AM05 gives neutral interstitial H (Hᵢ) in hexagonal Cu₆ZnGa (space group P-6m2) (simulation box of 24 atoms) a density of electronic states g(E) within roughly 0.4 eV on either side of the Fermi level of 0.284 states/eV per atom.
HISS gives Sc12FeRu17Sn6 (space group P-31m) a density of electronic states g(E) within roughly 0.4 eV on either side of the Fermi level of 0.370 states/eV per atom, a spin polarisation of the electronic states near the Fermi level of -2.39 % and a maximum local spin moment of 3.234 μ_B.
HSE06 predicts that orthorhombic Mg₃MnN₃ (space group Cmcm) has a calculated largest energy gap near the Fermi level of 1.769 eV, a calculated energy gap between occupied and unoccupied states of 1.769 eV and a maximum local spin moment of 1.828 μ_B.
PBEsol gives a substitutional Zn impurity at the Al site (Zn_Al) (next to 2 N) in orthorhombic Al₃NP₂ (space group Imm2) (1 of 27 replaced) a substitutional energy of 1.33 eV.
PBEsol gives Co2Si3Ge (space group Pn-3m) a calculated VBM–CBM gap of 0.00 eV.
MACE-MPA-0 (machine-learned potential) predicts that a (010)-oriented monoclinic Ru₃CoNi₂ surface (space group Cm) (slab thickness = 6.5 Å) has a surface energy γ of 2.57 J/m².
LDA predicts that hexagonal Y₅Ge₃C (space group P6₃/mcm) has a density of electronic states g(E) within roughly 0.4 eV on either side of the Fermi level of 0.568 states/eV per atom.
r2SCAN gives a substitutional Co impurity at the Rh site (Co_Rh) (10-fold site) in hexagonal YRh₄Ga₆ (space group P-6m2) (1 of 12 replaced) a lattice parameter along the a axis of 7.301 angstrom, a lattice constant c of 3.789 angstrom, a mean dopant–neighbour distance over the 10 closest atoms of 2.650 angstrom and a ΔV/V (per-atom volumes) of -1.067 %.
SCAN+rVV10 predicts that Ba7PbSi4O16 (space group Pm) (remark: doubtful: it includes the strain energy of another functional's geometry) has a ΔE_mix vs. Pnma Ba₂SiO₄ and Pnma Pb₂SiO₄ of 3.329 meV per atom.
PET-OMAD-S (machine-learned potential) predicts that Ag2CdGeSe3Te (space group Cm) (remark: without LO-TO splitting) has a highest Γ-point phonon frequency of 253 cm-1.
r2SCAN predicts that a substitutional Ga impurity at the Ge site (Ga_Ge) in cubic TiMnCoGe (space group F-43m) (1 of 8 replaced) has a lattice parameter along the a axis of 5.776 angstrom, a mean dopant–neighbour distance over the 8 closest atoms of 2.513 angstrom and a ΔV/V (per-atom volumes) of 0.234 %.
HSE06 predicts that a neutral Ca vacancy in a sheet of Ca2PbBr6 (27-atom cell) has an E_vac − E_CBM of 6.47 eV.
HSE06+D3(BJ) gives monoclinic Ga₆Te₄SeS (space group Cm) (remark: doubtful: it includes the strain energy of another functional's geometry) a ΔHf of -0.48 eV per atom.
r2SCAN gives a (100)-oriented monoclinic CdHg₂Zn₂Te₅ surface (space group C2) (slab thickness = 20.0 Å) a surface energy γ of 0.42 J/m².
r2SCAN+D3(BJ) predicts that rhombohedral Sb₃Se₄ (space group R-3m) has a ΔHf of -0.17 eV per atom.
HSE06 predicts that N substituting for C in H3Sn2PCO3Cl2 (space group P-1) (1 in 4) (remark: doubtful: it includes the strain energy of another functional's geometry) has a substitutional energy of 1.43 eV.